{"formula": "Fe6NiPtB8", "sg": "#5", "xc": "DFT (PBEsol)", "calculated band gap [eV]": 0.00}
{"formula": "(010)-oriented MgHg2SSe2 surface", "sg": "#36", "case": "t_film = 7.3 Å", "xc": "r2SCAN+D3(BJ)-ATM", "calculated band gap [eV]": 1.57}